Simulation summary

According to optB88-vdW//rev-vdW-DF2, the reaction Mo(acac)3(g) + 9/2 HCHO(g) → Mo(s) + 9/2 C2H2(g) + 21/2 CO(g) + 21/2 H2(g) (acac: acetylacetonate) (remark: this method missed its lab check, putting depositions too far uphill) has an electronic reaction energy of 22.54 eV, a reaction free energy with each gas at 1 bar (200 °C) of 6.05 eV, a reaction free energy with each gas at 1 bar (300 °C) of 3.21 eV and a reaction free energy with each gas at 1 bar (400 °C) of 0.35 eV.

At the RPBE//rev-vdW-DF2 level, the reaction Ru(acac)2(CO)2(g) + 9 O2(g) → Ru(s) + 12 CO2(g) + 7 H2(g) (acac: acetylacetonate) (remark: this method missed its lab check, putting depositions too far uphill) shows an electronic reaction energy of -34.73 eV, a reaction free energy with each gas at 1 bar (200 °C) of -40.95 eV, a reaction free energy with each gas at 1 bar (300 °C) of -42.00 eV and a reaction free energy with each gas at 1 bar (400 °C) of -43.07 eV.

At the r2SCAN+rVV10//rev-vdW-DF2 level, the reaction Cu(hfac)(vtms)(g) + 7/3 [AlH(CH3)2]3(g) → CuAl2(s) + Al(hfac)(CH3)2(g) + 4 Al(CH3)3(g) + vtms(g) + 7/2 H2(g) (hfac: hexafluoroacetylacetonate, vtms: vinyltrimethylsilane, SiC5H12) (remark: this method missed its lab check, putting depositions too far uphill) shows an electronic reaction energy of 0.73 eV, a reaction free energy with each gas at 1 bar (200 °C) of -3.76 eV, a reaction free energy with each gas at 1 bar (300 °C) of -4.61 eV and a reaction free energy with each gas at 1 bar (400 °C) of -5.46 eV.

At the r2SCAN+rVV10//rev-vdW-DF2 level, the reaction Rh(EtCp)(chd)(g) → Rh(s) + chd(g) + 7/6 C6H6(g) + H2(g) (chd: 1,3-cyclohexadiene) (remark: this method missed its lab check, putting depositions too far uphill) shows an electronic reaction energy of 0.48 eV, a reaction free energy with each gas at 1 bar (200 °C) of -1.21 eV, a reaction free energy with each gas at 1 bar (300 °C) of -1.51 eV and a reaction free energy with each gas at 1 bar (400 °C) of -1.81 eV.

According to rev-vdW-DF2, the reaction 5 Al(C2H5)3(g) + TiBr4(g) → TiAl(s) + 4 Al(C2H5)2Br(g) + 7/2 C2H4(g) + 7/2 C2H6(g) (remark: this method missed its lab check, putting depositions too far uphill) has an electronic reaction energy of -0.32 eV, a reaction free energy with each gas at 1 bar (200 °C) of -3.43 eV, a reaction free energy with each gas at 1 bar (300 °C) of -4.04 eV and a reaction free energy with each gas at 1 bar (400 °C) of -4.64 eV.

According to RPBE//rev-vdW-DF2, the reaction 20 Mo(s) + Mo(PF3)6(g) → 6 Mo3P(s) + 3 MoF6(g) (remark: this method missed its lab check, putting depositions too far uphill) has an electronic reaction energy of -2.71 eV, a reaction free energy with each gas at 1 bar (200 °C) of -4.50 eV, a reaction free energy with each gas at 1 bar (300 °C) of -4.80 eV and a reaction free energy with each gas at 1 bar (400 °C) of -5.11 eV.

According to r2SCAN+rVV10//rev-vdW-DF2, the reaction Co(CH2CHCH2)(CO)3(g) + 4 SiH2I2(g) → CoSi2(s) + 2 SiI4(g) + CH3CHCH2(g) + 3 CO(g) + 7/2 H2(g) (remark: this method missed its lab check, putting depositions too far uphill) has an electronic reaction energy of 0.44 eV, a reaction free energy with each gas at 1 bar (200 °C) of -2.16 eV, a reaction free energy with each gas at 1 bar (300 °C) of -2.65 eV and a reaction free energy with each gas at 1 bar (400 °C) of -3.15 eV.

At the rev-vdW-DF2 level, the reaction 4 IrAl(s) + Ir(acac)3(g) → 2 Al2O3(s) + 5 Ir(s) + 39/4 C(s) + 21/4 CH4(g) (acac: acetylacetonate) (remark: this method missed its lab check, putting depositions too far uphill) shows an electronic reaction energy of -17.81 eV, a reaction free energy with each gas at 1 bar (200 °C) of -19.94 eV, a reaction free energy with each gas at 1 bar (300 °C) of -20.29 eV and a reaction free energy with each gas at 1 bar (400 °C) of -20.63 eV.

According to optB88-vdW//rev-vdW-DF2, the reaction 2 RuH2(PF3)4(g) + 3 SiH4(g) → Ru2Si3(s) + 8 PF3(g) + 8 H2(g) (remark: this method missed its lab check, putting depositions too far uphill) has an electronic reaction energy of 1.09 eV, a reaction free energy with each gas at 1 bar (200 °C) of -6.77 eV, a reaction free energy with each gas at 1 bar (300 °C) of -8.25 eV and a reaction free energy with each gas at 1 bar (400 °C) of -9.72 eV.

At the optB88-vdW//rev-vdW-DF2 level, the reaction Ir(acac)3(g) + 5/8 chd(g) → Ir(s) + 9/8 C6H6(g) + 29/8 CH3CHO(g) + 19/8 CH2CO(g) (acac: acetylacetonate, chd: 1,3-cyclohexadiene) (remark: this method missed its lab check, putting depositions too far uphill) shows an electronic reaction energy of 4.32 eV, a reaction free energy with each gas at 1 bar (200 °C) of -0.88 eV, a reaction free energy with each gas at 1 bar (300 °C) of -1.84 eV and a reaction free energy with each gas at 1 bar (400 °C) of -2.79 eV.

At the optB88-vdW//rev-vdW-DF2 level, the reaction 5 IrSi(s) + Ir(acac)3(g) → 2 Ir3Si(s) + 3 SiO2(s) + 39/4 C(s) + 21/4 CH4(g) (acac: acetylacetonate) (remark: this method missed its lab check, putting depositions too far uphill) shows an electronic reaction energy of -16.14 eV, a reaction free energy with each gas at 1 bar (200 °C) of -18.26 eV, a reaction free energy with each gas at 1 bar (300 °C) of -18.63 eV and a reaction free energy with each gas at 1 bar (400 °C) of -18.98 eV.

According to optB88-vdW//rev-vdW-DF2, the reaction 5/2 TiAl(s) + AlI3(g) → 7/4 TiAl2(s) + 3/4 TiI4(g) (remark: this method missed its lab check, putting depositions too far uphill) has an electronic reaction energy of -0.83 eV, a reaction free energy with each gas at 1 bar (200 °C) of -0.56 eV, a reaction free energy with each gas at 1 bar (300 °C) of -0.50 eV and a reaction free energy with each gas at 1 bar (400 °C) of -0.45 eV.

According to RPBE//rev-vdW-DF2, the reaction Nb(N(CH3)2)5(g) + 4 SiH3Cl(g) → NbSi2(s) + 5 CH3NCH2(g) + 2 SiCl2(g) + 17/2 H2(g) (remark: this method missed its lab check, putting depositions too far uphill) has an electronic reaction energy of 5.70 eV, a reaction free energy with each gas at 1 bar (200 °C) of -2.33 eV, a reaction free energy with each gas at 1 bar (300 °C) of -3.76 eV and a reaction free energy with each gas at 1 bar (400 °C) of -5.20 eV.

At the r2SCAN+rVV10//rev-vdW-DF2 level, the reaction 3 TiSi(s) + SiCl4(g) → 2 TiSi2(s) + TiCl4(g) (remark: this method missed its lab check, putting depositions too far uphill) shows an electronic reaction energy of -0.30 eV, a reaction free energy with each gas at 1 bar (200 °C) of -0.46 eV, a reaction free energy with each gas at 1 bar (300 °C) of -0.49 eV and a reaction free energy with each gas at 1 bar (400 °C) of -0.52 eV.

At the r2SCAN+rVV10//rev-vdW-DF2 level, the reaction Ti(N(CH3)2)2Cl2(g) + 3 SiH2I2(g) → TiSi2(s) + 2 CH3NCH2(g) + SiCl2(g) + 4 H2(g) + 6 I(g) (remark: this method missed its lab check, putting depositions too far uphill) shows an electronic reaction energy of 15.49 eV, a reaction free energy with each gas at 1 bar (200 °C) of 10.24 eV, a reaction free energy with each gas at 1 bar (300 °C) of 9.24 eV and a reaction free energy with each gas at 1 bar (400 °C) of 8.24 eV.

At the r2SCAN+rVV10//rev-vdW-DF2 level, the reaction 1/2 [RhCl(CO)2]2(g) + 1/2 [AlCl3]2(g) + 2 H2(g) → RhAl(s) + 2 CO(g) + 4 HCl(g) (remark: this method missed its lab check, putting depositions too far uphill) shows an electronic reaction energy of 3.28 eV, a reaction free energy with each gas at 1 bar (200 °C) of 1.11 eV, a reaction free energy with each gas at 1 bar (300 °C) of 0.69 eV and a reaction free energy with each gas at 1 bar (400 °C) of 0.27 eV.

According to RPBE//rev-vdW-DF2, the reaction Ru(dmpd)2(g) → Ru(s) + 17/2 C(s) + 11/2 CH4(g) (dmpd: 2,4-dimethylpentadienyl) (remark: this method missed its lab check, putting depositions too far uphill) has an electronic reaction energy of -5.35 eV, a reaction free energy with each gas at 1 bar (200 °C) of -8.43 eV, a reaction free energy with each gas at 1 bar (300 °C) of -9.01 eV and a reaction free energy with each gas at 1 bar (400 °C) of -9.56 eV.

At the rev-vdW-DF2 level, the reaction 6 AlH3(N(CH3)3)(g) + 1/2 [ScBr3]2(g) → Al3Sc(s) + 3 AlBr(g) + 6 N(CH3)3(g) + 9 H2(g) (remark: this method missed its lab check, putting depositions too far uphill) shows an electronic reaction energy of 4.67 eV, a reaction free energy with each gas at 1 bar (200 °C) of -2.64 eV, a reaction free energy with each gas at 1 bar (300 °C) of -4.06 eV and a reaction free energy with each gas at 1 bar (400 °C) of -5.48 eV.

According to r2SCAN+rVV10//rev-vdW-DF2, the reaction 2 RuAl(s) + AlH(CH3)2(g) → Ru2Al3(s) + 1/4 C(s) + 7/4 CH4(g) (remark: this method missed its lab check, putting depositions too far uphill) has an electronic reaction energy of -2.65 eV, a reaction free energy with each gas at 1 bar (200 °C) of -2.59 eV, a reaction free energy with each gas at 1 bar (300 °C) of -2.61 eV and a reaction free energy with each gas at 1 bar (400 °C) of -2.62 eV.

According to RPBE//rev-vdW-DF2, the reaction 2 Ni(CH2CHCH2)Cp(g) + SiHCl3(g) + 3/5 H2(g) → Ni2Si(s) + 16/5 CpH(g) + 3 HCl(g) (remark: this method missed its lab check, putting depositions too far uphill) has an electronic reaction energy of 0.13 eV, a reaction free energy with each gas at 1 bar (200 °C) of -1.72 eV, a reaction free energy with each gas at 1 bar (300 °C) of -2.07 eV and a reaction free energy with each gas at 1 bar (400 °C) of -2.42 eV.

According to RPBE//rev-vdW-DF2, the reaction Ru(EtCp)2(g) + Al(CH3)3(g) → RuAl(s) + 17/7 cyclo[C(CHCH3)CHCHCHCH](g) + 53/14 H2(g) (remark: this method missed its lab check, putting depositions too far uphill) has an electronic reaction energy of 2.57 eV, a reaction free energy with each gas at 1 bar (200 °C) of -0.64 eV, a reaction free energy with each gas at 1 bar (300 °C) of -1.16 eV and a reaction free energy with each gas at 1 bar (400 °C) of -1.69 eV.

At the r2SCAN+rVV10//rev-vdW-DF2 level, the reaction TaI5(g) + 14 AlH(CH3)2(g) → Al3Ta(s) + 15/2 Al(CH3)3(g) + 2 Al(CH3)2I(g) + 3/2 Al(CH3)I2(g) + 7 H2(g) (remark: this method missed its lab check, putting depositions too far uphill) shows an electronic reaction energy of -10.29 eV, a reaction free energy with each gas at 1 bar (200 °C) of -10.54 eV, a reaction free energy with each gas at 1 bar (300 °C) of -10.65 eV and a reaction free energy with each gas at 1 bar (400 °C) of -10.77 eV.

According to RPBE//rev-vdW-DF2, the reaction Ni(iPr-amd)2(g) + 3/2 SiH3Cl(g) → NiSi(s) + 2 CH3CH(CH3)NC(CH3)NC(CH3)CH3(g) + 1/2 SiHCl3(g) + 3 H2(g) (iPr-amd: N,N'-diisopropylacetamidinate) (remark: this method missed its lab check, putting depositions too far uphill) has an electronic reaction energy of -0.90 eV, a reaction free energy with each gas at 1 bar (200 °C) of -3.37 eV, a reaction free energy with each gas at 1 bar (300 °C) of -3.81 eV and a reaction free energy with each gas at 1 bar (400 °C) of -4.25 eV.

At the rev-vdW-DF2 level, the reaction WOCl4(g) + 4 SiH3CH3(g) → WSi2(s) + 2 SiCl2(g) + CO(g) + 15/2 H2(g) + 3 CH3(g) (remark: this method missed its lab check, putting depositions too far uphill) shows an electronic reaction energy of 8.73 eV, a reaction free energy with each gas at 1 bar (200 °C) of 2.65 eV, a reaction free energy with each gas at 1 bar (300 °C) of 1.58 eV and a reaction free energy with each gas at 1 bar (400 °C) of 0.50 eV.